DFT results

PBE0-D3(BJ) gives gaseous SiCl3(SH) a Si-Cl bond length (central atom to ligand) of 2.028 Å, a Si-S bond length (central atom to ligand) of 2.105 Å, an IAO charge on the central Si of 1.05 e and a QTAIM atomic charge q(Si) at the central atom of 2.88 e.
B3LYP-D4/C-PCM gives the first transition state in the aqueous cleavage of the Si-Cl bond of SiCl3-Cl by HF2⁻ (3 further explicit waters, etchant at 1 mol/L, associative path; at this point: Si-F forms) a distance between the central Si and the leaving Cl of 2.102 Å, a magnitude of the imaginary wavenumber of 163 1/cm, a d(Si–F) of the forming bond of 2.402 Å and an angle between the forming bond and the leaving-group bond of 180 degrees.
ωB97X-D3(BJ) predicts that the transition-state structure for vapor-phase formation of SiCl2(CH2CH2CH3)(OSiH2OSiH2OH) and HCl from SiCl3(CH2CH2CH3) and HOSiH2OSiH2OH (singlet path; path: proton relay through the neighboring OH; second reactant: a molecular model of a pair of neighbouring silanols; surface modeled: silica) has a Si-Cl distance (breaking bond) of 2.53 Å, a Mayer bond order of the breaking Si–Cl bond of 0.53, a H-O distance (shorter breaking bond) of 1.02 Å, a H-O Mayer bond order (shorter breaking bond) of 0.77, a H-O distance (longer breaking bond) of 1.28 Å and a H-O Mayer bond order (longer breaking bond) of 0.35.
ωB97X-D3(BJ) gives gaseous SiClI3⁻ (doublet, anion of: chlorotriiodosilane) a Si-Cl internuclear distance of 2.100 Å, a smallest silicon–iodine internuclear separation (central atom to ligand) of 2.497 Å, a max. central atom-ligand distance d(Si-I) of 2.641 Å, a min ∠Cl-Si-I of 99 degrees, a largest ∠Cl–Si–I of 102 degrees and a minimum I-Si-I angle of 102 degrees.
ωB97X-D3(BJ) gives the gas-phase protonolysis TS for SiH2Cl2 + H2O2 → SiH2ClOOH + HCl (along the singlet reaction coordinate) a Si-Cl distance (breaking bond) of 2.55 Å, a Mayer bond order of the breaking Si–Cl bond of 0.52, a H-O distance (breaking bond) of 1.12 Å, a Mayer bond order of the breaking H–O bond of 0.57, a bond-forming Si···O distance of 1.81 Å and a Mayer bond order of the forming Si-O bond of 0.81.
ωB97X-D3(BJ) gives gaseous SiCl2(NiPr2)⁻ (singlet, anion of: dichloro(diisopropylamido)silicon) a silicon–chlorine distance (centre to ligand) of 2.238 Å, a Si-N internuclear distance of 1.766 Å, a θ_Cl-Si-Cl of 94 degrees and a Cl–Si–N valence angle of 98 degrees.
ωB97X-D3(BJ) predicts that the homogeneous gas-phase protolytic reaction between SiHCl3 and H2O2 producing SiHCl2OOH and HCl has a Si–Cl bond distance (reacting bond, first reactant) of 2.03 Å, a Mayer bond index for the Si-Cl bond that reacts in the first reactant of 1.22, a q_Hirshfeld(Si) in the first reactant of 0.35 e, a H–O interatomic distance for the bond undergoing reaction in the second reactant of 0.97 Å and a Mayer bond order of the reacting H-O bond in the second reactant of 0.98.
ωB97X-D3(BJ) predicts that gaseous SiCl2(NCO)⁻ (singlet, anion of: dichloro(isocyanato)silicon) has a silicon–chlorine distance (centre to ligand) of 2.191 Å, a Si-N internuclear distance of 1.810 Å, a θ_Cl-Si-Cl of 98 degrees and a Cl–Si–N valence angle of 96 degrees.
ωB97X-D3(BJ) gives the gas-phase insertion SiH2Cl2 + SiF2 → SiH2ClSiClF2 a Si···Cl separation in the product after cleavage of this bond of 3.59 Å, a Mayer's bond order for the ruptured silicon-chlorine bond in the reaction product of 0.03, a Si-Si distance (new bond in the product) of 2.32 Å, a Si-Si Mayer bond order (new bond in the product) of 0.91, a new Si–Cl bond length in the product of 2.03 Å and a Si–Cl Mayer bond order in the product (new bond) of 1.23.
ωB97X-D3(BJ) gives the transition state of the gas-phase ligand exchange Ni(tmeda)Cl2 + SiH2Cl2 → NiH(tmeda)Cl + SiHCl3 (triplet path; tmeda: tetramethylethylenediamine) a bond-forming Si···Cl distance of 2.22 Å and a Mayer bond order of the forming Si-Cl bond of 0.83.
B3LYP-D4/C-PCM gives the intermediate in the aqueous cleavage of the Si-Cl bond of Si(SiH3)3-Cl (a cluster model of silicon after a halogen's etch) by water (3 further explicit waters, in pure water, associative path; at this point: adduct) a distance between the central Si and the leaving Cl of 2.580 Å, a Si–O bond distance (new bond) of 1.890 Å and a new bond–leaving group bond angle of 178 degrees.
ωB97X-D3(BJ) predicts that the gas-phase protolysis SiHCl3 + (CH3)2NNH2 → SiHCl2NHN(CH3)2 + HCl has a Si–Cl bond distance (reacting bond, first reactant) of 2.03 Å, a Mayer bond index for the Si-Cl bond that reacts in the first reactant of 1.22, a q_Hirshfeld(Si) in the first reactant of 0.35 e, a H–N interatomic distance for the bond undergoing reaction in the second reactant of 1.01 Å and a Mayer bond order of the reacting H-N bond in the second reactant of 0.99.
ωB97X-D3(BJ) gives the ligand-exchange pathway from MoOCl4 + Si2H6 to MoH(O)Cl3 + SiH3SiH2Cl in the gas phase a Si–Cl internuclear separation for the new bond in the second-listed product of 2.06 Å, a Mayer bond index for the Si-Cl bond formed in the second product of 1.11 and a Hirshfeld atomic charge of silicon at the reaction centre in the second product of 0.25 e.
ωB97X-D3(BJ) gives the activated complex of the gas-phase reaction between SiCl(CH3)3 and Si(NH2)4 yielding Si(CH3)3(NHSi(NH2)3) and HCl (singlet path, step 2 of 2; second reactant: a molecular model of an amino group; surface modeled: silicon nitride) a Si–Cl separation for the bond that undergoes scission in the reaction of 3.86 Å, a Mayer bond order for the silicon–chlorine bond that undergoes cleavage in the reaction of 0.03, a H–N separation for the bond that undergoes scission in the reaction of 1.43 Å, a Mayer bond order for the hydrogen–nitrogen bond that undergoes cleavage in the reaction of 0.27, a separation of the silicon and nitrogen atoms between which the reaction forms a bond of 1.78 Å and a MBO of the Si–N bond that forms in the reaction of 0.93.
ωB97X-D3(BJ) gives gaseous SiCl(OMe)3 (name: chlorotrimethoxysilane) a Si-Cl internuclear distance of 2.061 Å, a silicon–oxygen distance (centre to ligand) of 1.617 Å, a Cl–Si–O valence angle of 109 degrees and a θ_O-Si-O of 110 degrees.
ωB97X-D3(BJ) gives the TS for the homogeneous vapor-phase exchange of ligands that converts ZrCl4 and SiH(CH3)3 into ZrHCl3 and SiCl(CH3)3 (along the singlet reaction coordinate) a bond-forming Si···Cl distance of 2.39 Å and a Mayer bond order of the forming Si-Cl bond of 0.58.